## β1-Cu3Al (Fm-3m), dilute Ti solute
r²SCAN results
Al-site substitutional solution enthalpy of Ti: 0.25 eV
ΔH_sol(Ti on Al site) at saturation: 0.87 eV
ΔV per Ti-for-Al substitution: 2.5 Å^3